HSE06 ΔSCF on r2SCAN+rVV10 geometries gives a surface O atom (bonded to 3 Hf, and to Ga of the adsorbate; 3.2 Å below the adsorbate-free surface's top heavy atom) beside intact adsorbed GaMe3 on amorphous HfO2 surface at a coverage of 6.7 F atoms per nm² (adsorbed at a surface density of 0.84 × 10¹⁴ per cm²) (remark: its lab check passed, but had no case like this; one small patch, and a learned potential made the glass; the surface is metastable, as it has a lower form) an E_B(O 1s) (adsorbate-free surface E_vac = 0, calibrated to one experimental line) of 536.30 eV and a XPS chemical shift of O 1s from the substrate component of 0.67 eV.